Compound & Space group & Theory & Result \\
\hline
Ba$_2$Mn(PO$_4$)$_2$ & P2$_1$/c & r2SCAN+U & 5p-projected electron count per Ba site in the occupied bands 5.9; VBM-referenced center of mass of the occupied Ba 5p partial DOS -11.38 eV; 3d-projected electron count per Mn site in the occupied bands 5.2; VBM-referenced center of mass of the occupied Mn 3d partial DOS -2.06 eV; 3p-projected electron count per P site in the occupied bands 1.1; VBM-referenced center of mass of the occupied P 3p partial DOS -5.75 eV \\
SrLa4As5 & Immm & r2SCAN+rVV10 & 5d-projected electron count per La site in the occupied bands 1.9; 4f-projected electron count per La site in the occupied bands 0.2; mean energy of the filled lanthanum 4f states measured from the Fermi level -0.72 eV; 4s-projected electron count per As site in the occupied bands 1.6; mean energy of the filled arsenic 4s states measured from the Fermi level -9.12 eV; 4p-projected electron count per As site in the occupied bands 4.0 \\
Y$_2$AuIn$_3$ & Pmm2 & DFT (r2SCAN) & 4d-projected electron count per Y site in the occupied bands 2.1; mean energy of the filled yttrium 4d states measured from the Fermi level -2.17 eV; 5d-projected electron count per Au site in the occupied bands 9.6; mean energy of the filled gold 5d states measured from the Fermi level -4.96 eV; 5s-projected electron count per In site in the occupied bands 1.1; mean energy of the filled indium 5s states measured from the Fermi level -6.29 eV \\
Cd$_2$OS & Cm & DFT (r2SCAN) & 4d-projected electron count per Cd site in the occupied bands 9.9; VBM-referenced center of mass of the occupied Cd 4d partial DOS -7.28 eV; 2p-projected electron count per O site in the occupied bands 5.3; VBM-referenced center of mass of the occupied O 2p partial DOS -2.27 eV; 3p-projected electron count per S site in the occupied bands 5.2; VBM-referenced center of mass of the occupied S 3p partial DOS -1.92 eV \\
RbAmW$_2$O$_8$ & C2/c & DFT (r2SCAN) & 4p-projected electron count per Rb site in the occupied bands 6.0; VBM-referenced center of mass of the occupied Rb 4p partial DOS -10.10 eV; 6d-projected electron count per Am site in the occupied bands 1.1; VBM-referenced center of mass of the occupied Am 6d partial DOS -4.64 eV; 5f-projected electron count per Am site in the occupied bands 6.2; VBM-referenced center of mass of the occupied Am 5f partial DOS -0.50 eV \\
Y$_3$AuIn$_2$ & P4/mmm & DFT (r2SCAN) & 5p-projected electron count per In site in the occupied bands 2.3; mean energy of the filled indium 5p states measured from the Fermi level -2.12 eV \\
ZrMnSb$_2$ & P$\bar{3}$m1 & DFT (r2SCAN) & 5p-projected electron count per Sb site in the occupied bands 3.8; mean energy of the filled antimony 5p states measured from the Fermi level -3.01 eV \\
Li(N$_2$H$_4$)(BH$_4$) & Cc & r2SCAN+rVV10 & 2p-projected electron count per B site in the occupied bands 2.9; VBM-referenced center of mass of the occupied B 2p partial DOS -1.32 eV; 2p-projected electron count per N site in the occupied bands 3.9; VBM-referenced center of mass of the occupied N 2p partial DOS -3.93 eV; 1s-projected electron count per H site in the occupied bands 0.7; VBM-referenced center of mass of the occupied H 1s partial DOS -3.43 eV \\